First-principles data

[HSE] rock-salt TbAs: thermopower of the undoped material at 300 K assuming DOS-proportional scattering = -6 uV/K, thermopower of the undoped material at 600 K assuming DOS-proportional scattering = -8 uV/K, thermopower of the undoped material at 900 K assuming DOS-proportional scattering = -9 uV/K